Computed values

At the OFR2 level, a cadmium-on-indium substitution (Cd_In) in Mg5PdIn in P4/mmm, no. 123 (1/4 substitution) (remark: doubtful: it includes the strain energy of another functional's geometry) shows a substitutional energy of 0.30 eV.

According to DFT (r2SCAN), a zinc-on-indium substitution (Zn_In) in Hf3Rh2In3 in P31m, no. 157 (1/18 substitution) has a substitutional energy of 0.30 eV.

At the hybrid DFT (HSE06) level, a bromine-on-chlorine substitution (Br_Cl) in KLiPdCl6 in P312, no. 149 (1/36 substitution) shows a substitutional energy of 0.25 eV.

At the DFT (LDA) level, a nitrogen-on-sulfur substitution (N_S) (site 1 of 5) in Sn3PtS5Se3 in Pm, no. 6 (1/10 substitution) (remark: doubtful: it includes the strain energy of another functional's geometry) shows a substitutional energy of 2.57 eV.

At the optB86b-vdW level, a rhenium-on-indium substitution (Re_In) in 3R-copper indium oxide (1/7 substitution) (remark: doubtful: it includes the strain energy of another functional's geometry) shows a substitutional energy of 2.60 eV.

At the r²SCAN+D3(BJ)-ATM level, Ag substituting for Mo in Mg2Mo3O8 in P63mc (1 in 6) (remark: doubtful: this method may have relaxed the cell to another structure than the given one) shows a substitutional energy of 5.31 eV.

At the vdW-DF3-opt1 level, a tantalum-on-titanium substitution (Ta_Ti) in TiNi2ZnAl4 in I4/mmm, no. 139 (1/4 substitution) (remark: doubtful: it includes the strain energy of another functional's geometry) shows a substitutional energy of 0.37 eV.

At the hybrid DFT (HSE06) level, a zinc-on-silver substitution (Zn_Ag) in Sc3AgIn2 in P-3m1, no. 164 (1/6 substitution) shows a substitutional energy of -0.03 eV.

According to DFT (PBEsol), an aluminum-on-germanium substitution (Al_Ge) (site 2 of 3) in ZrNi6Ge6 in P-31m, no. 162 (1/18 substitution) has a substitutional energy of -0.60 eV.

At the rVV10 level, an arsenic-on-selenium substitution (As_Se) (next to 3 Zr) in ZrSn3S6Se2 in P3m1, no. 156 (1/6 substitution) shows a substitutional energy of 2.09 eV.

According to MACE-MPA-0 (machine-learned potential), a chlorine-on-selenium substitution (Cl_Se) (site 2 of 2) in Pb8SSe6Te in Cmmm, no. 65 (1/12 substitution) has a substitutional energy of -0.64 eV.

At the DFT (LDA) level, a tellurium-on-sulfur substitution (Te_S) in orthorhombic AgCNS (1/8 substitution) (remark: doubtful: it includes the strain energy of another functional's geometry) shows a substitutional energy of 1.02 eV.

At the DFT (r2SCAN) level, an antimony-on-selenium substitution (Sb_Se) in Ag2InGaSe2Te2 in C2, no. 5 (1/8 substitution) shows a substitutional energy of 1.51 eV.

At the DFT (r2SCAN) level, a lanthanum-on-barium substitution (La_Ba) in Ba2CuO3 in Immm, no. 71 (1/10 substitution) (remark: doubtful: a missing or small moment may come from starting with too little spin, or none) shows a substitutional energy of -1.95 eV.

At the hybrid DFT (HSE06) level, a germanium-on-phosphorus substitution (Ge_P) (site 1 of 2) in MgSb2P2O10 in P1, no. 1 (1/6 substitution) shows a substitutional energy of 3.88 eV.

According to optPBE-vdW, a chlorine-on-oxygen substitution (Cl_O) in HfZr3O in R-3m, no. 166 (1/7 substitution) (remark: doubtful: it includes the strain energy of another functional's geometry) has a substitutional energy of 4.70 eV.

At the DFT (r2SCAN) level, an antimony-on-germanium substitution (Sb_Ge) in Si7C5Ge2 in Imm2, no. 44 (1/4 substitution) shows a substitutional energy of 0.97 eV.

At the DFT (r2SCAN) level, Zn substituting for Ir in Mn2IrCo2PtAl2 in P-4m2 (1 in 4) (remark: doubtful: it includes the strain energy of another functional's geometry) shows a substitutional energy of 1.69 eV.

According to DFT (PBEsol), a nitrogen-on-phosphorus substitution (N_P) in In5P2As3 in C2, no. 5 (1/6 substitution) has a substitutional energy of 1.11 eV.

At the r²SCAN+SOC level, Au substituting for Cd in Cu2CdSiSe4 in Pmn21 (1 in 4) shows a substitutional energy of 1.72 eV.

According to DFT (PBEsol), an antimony-on-lithium substitution (Sb_Li) in antifluorite dilithium oxide (1/16 substitution) has a substitutional energy of 5.59 eV.

At the DFT (PBEsol) level, Pb substituting for Ge in La10Ge3As3 in P-62m (1 in 6) shows a substitutional energy of 0.54 eV.

According to DFT (r2SCAN), a gallium-on-tin substitution (Ga_Sn) (site 1 of 5) in Sn5Ge2Si5 in P1, no. 1 (1/10 substitution) has a substitutional energy of -0.23 eV.

At the PET-OMat-S (machine-learned potential) level, an aluminum-on-boron substitution (Al_B) in CrB-type niobium monoboride (1/14 substitution) shows a substitutional energy of 2.48 eV.

According to DFT (r2SCAN), a gallium-on-germanium substitution (Ga_Ge) (site 7 of 9) in Sn4Ge9Si3 in P1, no. 1 (1/18 substitution) has a substitutional energy of 0.00 eV.

At the hybrid DFT (HSE06) level, an antimony-on-lead substitution (Sb_Pb) (9-fold site) in Th5Pb4 in P6_3/mcm, no. 193 (1/16 substitution) shows a substitutional energy of -1.20 eV.

At the DFT (LDA) level, a cadmium-on-calcium substitution (Cd_Ca) (14-fold site) in Ca5MgGa2 in Fmmm, no. 69 (1/20 substitution) (remark: doubtful: it includes the strain energy of another functional's geometry) shows a substitutional energy of -0.01 eV.

According to hybrid DFT (HSE06), Zr substituting for Ta in Ta2GaC MAX phase in P63/mmc (1 in 16) has a substitutional energy of -0.58 eV.

At the MACE-MPA-0 (machine-learned potential) level, a silicon-on-zinc substitution (Si_Zn) in chalcopyrite-type zinc tin diphosphide (1/8 substitution) shows a substitutional energy of 0.52 eV.

According to hybrid DFT (HSE06), a gallium-on-mercury substitution (Ga_Hg) in Ba2Hg in I4/mmm, no. 139 (1/9 substitution) has a substitutional energy of 0.32 eV.

At the DFT (LDA) level, an iridium-on-ruthenium substitution (Ir_Ru) in La5Ru3Al2 in I2_13, no. 199 (1/12 substitution) (remark: doubtful: it includes the strain energy of another functional's geometry) shows a substitutional energy of -0.92 eV.

According to DFT (PBEsol), a gallium-on-germanium substitution (Ga_Ge) (next to 5 Ni and 4 Pt) in PtNi3Ge2 in P4mm, no. 99 (1/8 substitution) has a substitutional energy of -0.23 eV.